Calculated properties

Q: What does rev-vdW-DF2 give for Pd substituting for Mo in free-standing monolayer 2H-MoS2 (remark: a lower bound, as the guest's own compounds aren't counted; not checked against measurements)?
A: The formation energy in charge state 0, Mo-rich conditions, with Pd in equilibrium with fcc Pd is 5.13 eV and the formation energy in charge state 0, S-rich conditions, with Pd in equilibrium with fcc Pd is 2.46 eV.

Q: What does ωB97M-V//ωB97X-D3(BJ) give for the gas-phase dissociation n-C3F7I⁻ → CF2ICF2 + CF3⁻ (parent molecule: heptafluoro-1-iodopropane) (remark: not checked against measurements)?
A: The 0 K dissociation energy is 3.53 eV.

Task: estimate the CCSD(T)//ωB97X-D3(BJ) result for the gas-phase electron-impact dissociative ionization e + NHCl2 → NHCl⁺ + Cl + 2e (remark: not checked against measurements; a ground state's spin is unsure).
Answer: 0 K thermochemical threshold energy 12.48 eV

Task: estimate the ωB97M-V//ωB97X-D3(BJ) result for gas-phase fragmentation of the PtBr(CO)⁻ anion to Pt(CO)⁻ and atomic bromine (remark: not checked against measurements; unsure, as CCSD(T) disagrees; includes a large, rough spin-orbit shift).
Answer: 0 K dissociation energy 5.11 eV

Q: What does RPBE//rev-vdW-DF2 give for the reaction HCHO* → HCO* + H* on Ni/Si-terminated NiSi(111)?
A: The E_TS − E_IS, with the adsorbed reactant as initial state is 1.00 eV and the apparent activation barrier, referenced to the gas-phase reactant is -0.61 eV.

Q: What does RPBE ΔSCF on r2SCAN+rVV10 geometries give for a C atom (bonded to 3 H and C; one of 4 alike) of intact adsorbed SiH3(NiPr2) on bare Ru(0001) (coverage 0.99 per nm²) (remark: its lab check passed, but had no case like this; at best metastable, as a reacted form is lower)?
A: The binding energy of the C 1s photoemission line (zero at the Fermi level, calibrated using one measured line) is 284.16 eV.

Q: What does r2SCAN ΔSCF give for a vacancy of C next to a vacancy of C in 4H-SiC (space group P63mc) (4H polytype, charge 0, on the C site with 4 Si at 1.89 Å, atom: Si with 2 C at 2.14 to 2.18 Å and 3 Si at 2.32 to 2.43 Å, 1.1 Å from the defect) (remark: such values missed their lab check; the frozen core may make Si's shifts 10 to 20% too large)?
A: The Si 2p XPS chemical shift vs. the equivalent site in the defect-free crystal is -1.16 eV, the Si 2p XPS chemical shift vs. the mean of all silicon sites in the defect-free crystal is -1.14 eV, the initial-state component of the silicon 2p XPS chemical shift, referenced to the same crystallographic site in the defect-free host is -0.57 eV and the screening contribution to the Si 2p binding-energy shift with respect to the corresponding site in the pristine crystal is -0.59 eV.

Q: What does PBE0-D3(BJ) give for the gas-phase reaction TeH(tBu) → TeH + tBu?
A: The d(Te-C) to the leaving ligand in the reactant is 2.189 Å, the total Mayer-Wiberg bond order to the leaving ligand is 0.92, the relaxed force constant of the cleaved bond, before cleavage is 172 N/m, the atoms-in-molecules (AIM) charge on the leaving ligand in the reactant is -0.12 e and the bond snapping energy (electronic, unrelaxed fragments) is 252 kJ/mol.

Q: What does transition-state theory on optB88-vdW//r2SCAN+rVV10 give for MoCl5 adsorbed on a full inhibitor layer of butanal (bound by butanal → C4H7O* + ½ H2; 5.9 per nm²), less one molecule per cell, on bare (110) face of molybdenum (surface cell area 1.54 nm², p = 10 Pa) (remark: not checked against measurements; each molecule is taken to wait as the bound ion; the adsorbed precursor is ionized, so this holds only at about one per cell; with estimated vibrations)?
A: The log10(equilibrium coverage) of the molecularly adsorbed species at 400 °C, as a fraction of sites and with reactions neglected is -1.4.

Q: What does rev-vdW-DF2//r2SCAN+rVV10 give for the reaction OH* + benzotriazole → C6H4N3* + H2O on a-HfO2 with an OH site density of 6.7 sites/nm² (surface cell area 1.19 nm²) (remark: not checked against measurements; one patch of a glass that a learned potential made; other bonds change too)?
A: The reaction energy from the separated reactants to the adsorbed products is -0.99 eV, the reaction energy from the separated reactants to the separated products is 0.79 eV and the by-product desorption energy is 1.78 eV.

Task: estimate the r2SCAN+rVV10//rev-vdW-DF2 result for Ru(acac) adsorbed on Ru/Si-terminated CsCl-type RuSi(110) (acac: acetylacetonate) (remark: the same calculation in rev-vdW-DF2 missed its lab check).
Answer: formation energy w.r.t. Ru(s) + CH4(g) + H2O(g) + H2(g) 6.18 eV

Q: What does r2SCAN+rVV10 with HSE06 band edges give for a substitutional Ti impurity at the Cd site in hexagonal cadmium(II) selenide (remark: this method missed its lab check)?
A: The upper limit of the stable charge-state range is 2 e and the lowest stable charge state is 0.00 e.

Q: What does transition-state theory on HSE06-D3(BJ)//r2SCAN+rVV10 give for the reaction N-H* + Ru(EtCp)2 → N-Ru(EtCp)* + EtCpH (Ru(EtCp)2 = bis(ethylcyclopentadienyl)ruthenium) at a full inhibitor layer of dichlorodimethylsilane (bound by SiMe2Cl2 + H* → SiC2H6Cl* + HCl; 2.6 per nm²) on a-Si3N4 with an areal density of 4.3 per nm² for NH2 and 4.3 per nm² for NH (surface cell area 1.16 nm², p = 10 Pa) (remark: not checked against measurements; a higher saddle may lie on the way; an unconfirmed saddle; its edge-sharing tetrahedra may be unusually reactive; one patch of a glass that a learned potential made; the slab has a lower form; with estimated vibrations)?
A: The k_B T² d ln k/dT for the reaction from the adsorbed state at 250 °C is 4.27 eV, the decadic logarithm of the rate coefficient in s⁻¹ for reaction out of the adsorbed state at 250 °C is -28.2, the log10 of the backward rate constant (s⁻¹) at 250 °C is 10.9 and the log10 of the reaction probability at 250 °C is -39.0.

Task: estimate the r2SCAN result for N_O in amorphous Ga-Zn oxide (Ga:Zn = 1:2) (O site originally coordinated by four Zn atoms at 1.96, 1.97, 1.99 and 2.00 Å) (remark: a learned potential made the glass; not checked against measurements, and a related check on crystals missed; the RPA puts such levels lower in energy; one site in one model).
Answer: (+1/-1) transition level below the conduction band 1.21 eV

Task: estimate the r2SCAN+rVV10 result for the reaction Cl* + H* → HCl(g) (recombinative desorption) at the two atoms of one dimer (Si-Cl and Si-H) on otherwise bare Si(001)-2×1 with one Sb atom in the nearest like top site that isn't bonded to the site (2.36 nm² supercell) (remark: the saddle may be that of another motion).
Answer: transition-state interatomic distance of the Cl–H bond made in the reaction 1.29 Å, TS bond length of the Si–H bond that is cleaved 3.69 Å, TS bond length of the Si–Cl bond that is cleaved 2.78 Å and minimum possible magnitude of the imaginary frequency at the saddle point 158 1/cm

Task: estimate the r2SCAN+rVV10 result for the reaction O-H* + Hf(NEtMe)4 → O-Hf(NEtMe)3* + HNEtMe (first ligand exchange) on Si(100)-(2×1), with one OH and one H on each dimer, and every OH on the same side of the row (1.18 nm² cell) (remark: not checked against measurements; crowded by its periodic images).
Answer: E_ads before reaction (negative = bound) -1.32 eV